Simulation summary

r2SCAN+D3(BJ) predicts that SnHgSe2 (space group R3m) has a lattice parameter along the a axis of 4.173 Å, a unit cell dimension c of 23.97 Å, a density of 6.578 g/cm³, an average distance from each atom to its closest neighbor of 2.674 Å and an average spacing between neighboring layers of 7.990 Å.
r²SCAN predicts that the (100) surface of RuRh8 (space group I4/mmm) (8.0 Å film) has an average distance from each atom to its closest neighbor of 2.567 Å, an extent of the slab's atomic coordinates along the surface normal of 6.484 Å and a minimum nearest-neighbour distance of 2.527 Å.
BEEF-vdW gives a Ni atom occupying a Pd lattice site (NiPd) (next to 2 Cr, 8 Pd and 2 Zn) in CrPd6Zn (space group Pmmm) (1-in-24 replacement) an electronic density of states near the Fermi level (within about 0.4 eV) of 0.971 states/eV per atom, a spin polarization P close to the Fermi level of -3.35 % and a maximum local spin moment of 2.958 Bohr magnetons.
HISS gives Sc4SbS3 (space group P6_3/mmc) an electronic density of states near the Fermi level (within about 0.4 eV) of 0.368 states/eV per atom.
r²SCAN predicts that the (010) surface of AgCuNiSn (space group P21/m) (8.6 Å film) has an electronic density of states near the Fermi level (within about 0.2 eV) of 0.445 states/eV per atom.
r2SCAN+SOC gives Pt4GeSi (space group P4/mmm) an electronic density of states near the Fermi level (within about 0.4 eV) of 0.266 states/eV per atom.
r2SCAN+D3(BJ) gives the neutral As vacancy (VAs) in CaCuAs (space group P-6m2) (24-atom supercell, referenced to the pure elements) a formation enthalpy of 3.98 eV.
r2SCAN+rVV10 gives the neutral Se vacancy (VSe) (site 4 of 4) in Pb5Sn2Se7 (space group Immm) (28-atom supercell, referenced to the pure elements) (remark: doubtful: it includes the strain energy of another functional's geometry) a formation enthalpy of 2.67 eV.
BEEF-vdW gives a neutral Zr vacancy (6-fold site) in Zr3N4 (space group R-3m) (28-atom cell, N-rich) (remark: doubtful: it includes the strain energy of another functional's geometry) a formation enthalpy of 6.22 eV.
r²SCAN predicts that a neutral Al interstitial in BaPt4Al6 (space group P-6m2) (33-atom cell, from the pure elements) has a formation enthalpy of 2.21 eV.
TASK predicts that the (100) surface of Hf2In5 (space group P4/mbm) (5.1 Å film) has a calculated band gap of 0.00 eV.
r²SCAN gives a neutral Ba vacancy in BaSn2Te3 (space group Pmc21) (24-atom cell) a calculated largest energy gap near the Fermi level of 0.617 eV and a calculated gap between the highest occupied and lowest unoccupied levels of 0.000 eV.
SG4 predicts that the (001) surface plane of Ba2InO4 (space group I4/mmm) (13.2 Å thick layer) has an electronic density of states near the Fermi level (within about 0.2 eV) of 1.344 states/eV per atom.
PBEsol predicts that the (101) surface plane of AuAg2S2 (space group I4/mmm) (3.6 Å thick layer) has a surface formation energy of 0.40 J m-2.
BEEF-vdW predicts that Ti2VSi6 (space group C222) has an electronic density of states near the Fermi level (within about 0.4 eV) of 0.378 states/eV per atom.
r2SCAN+D4 gives the (110) surface of CsAlSe2 (space group Ama2) (13.8 Å film) a valence band maximum below the vacuum level of 5.16 eV.
PBEsol gives the (010) surface of LaYCo2 (space group Amm2) (8.0 Å film) a surface formation energy of 1.28 J m-2.
HSE06 gives the (010) surface plane of LuO2 (space group C2/m) (7.1 Å thick layer) a valence band maximum below the vacuum level of 5.21 eV.
r²SCAN predicts that a Na atom occupying an In lattice site (NaIn) in rh-In2O3 (1-in-16 replacement) has an energy of substitution of 4.65 eV.
PET-OMAD-S (machine-learned potential) predicts that ZrTiVN3 (space group P3m1) has a bulk modulus K of 263 GPa.
HSE06 gives a Zn atom occupying a Cu lattice site (ZnCu) (next to 8 Cu) in D03 Cu3Al (8.33% Zn substitution) (remark: doubtful) an electronic density of states near the Fermi level (within about 0.4 eV) of 0.264 states/eV per atom.
vdW-DF-C09 predicts that the (11-20) surface plane of CaLa2P (space group R-3m) (8.0 Å thick layer) has a WF of 1.90 eV.
WC gives CaAl2O4 (space group P21/m) a calculated band gap of 5.07 eV.
PET-OMat-S (machine-learned potential) gives ScNbSi (space group P4/nmm) a mean atomic volume of 18.6 Å^3/atom.
PBEsol predicts that the (110) surface plane of MgScIrNi (space group F-43m) (6.6 Å thick layer) has a surface formation energy of 1.72 J m-2.
LDA predicts that the (010) surface plane of AgSn5 (space group Cmmm) (14.7 Å thick layer) (remark: doubtful) has an electronic density of states near the Fermi level (within about 0.2 eV) of 0.452 states/eV per atom.
SevenNet-l3i5 (machine-learned potential) gives neutral antisite Cd on the Zn sublattice (CdZn) in Mg2CdZnO4 (space group Cm) (32-atom supercell, referenced to the pure elements) a formation enthalpy of 1.12 eV.
r²SCAN gives TaV2Ga (space group P4/mmm) an electronic density of states near the Fermi level (within about 0.4 eV) of 0.794 states/eV per atom.
HSE06 gives the (010) surface plane of Ag2GaS3 (space group Cc) (6.0 Å thick layer) (remark: doubtful: it includes the strain energy of another functional's geometry) a surface formation energy of 0.47 J m-2.
optB86b-vdW predicts that InGaAl4P2Sb4 (space group Cm) has a hole conductivity effective mass (directional harmonic mean) of 0.160 mₑ.
r²SCAN predicts that the neutral Co vacancy (VCo) (site 1 of 4) in Mg3HfCo8 (space group P3m1) (supercell of 36 atoms) has an electronic density of states near the Fermi level (within about 0.4 eV) of 0.823 states/eV per atom, a spin polarization P close to the Fermi level of -55.99 %, a total magnetic moment per cell of 32.55 Bohr magnetons and a maximum local spin moment of 1.749 Bohr magnetons.
PBEsol+D3(BJ) predicts that CsHg2TlTe4 (space group I222) (remark: doubtful: it relaxed to a cell whose proportions differ from the given one's by over 8%) has an optical transition energy (median) of 2.787 eV.